Calculated properties

| compound | theory | remark | result |
|---|---|---|---|
| P-3m1 TiTe2(0001) on P-4m2 InGaSb2(100) [zincblende (110)] | r2SCAN+rVV10 | this method failed a lab check: work of separation | interfacial work of separation 0.25 J/m^2 |
| BeSiN2(010) (Pna2_1)/Ag2SiO3(010) (P2_12_12_1) | r2SCAN+rVV10 | - | interfacial work of separation 1.62 J/m^2; minimum interfacial distance 1.66 Å; interface dipole potential -0.02 eV |
| a-HfO2 with a crystalline TcW metal gate | r²SCAN | a learned potential made the glass; this method failed its lab check | metal gate effective work function 4.164 eV |
| NiSi on AlGaAs2(110) | r²SCAN | - | interfacial energy 1.30 J/m^2 |